First-principles data

r²SCAN gives PrPd2As2(103) (I4/mmm, No. 139) a surface energy of 0.66 J/m2.

r²SCAN gives ordered ZnSe0.75S0.25(110) (P-43m, No. 215) a surface energy of 0.45 J/m2.

r²SCAN predicts that the (116) surface of LaGa2Al2 (I4/mmm) has a surface energy of 0.91 J/m2.

r2SCAN+rVV10 gives BaSnS3(100) (P2_1/c, No. 14) a surface energy of 0.34 J/m2.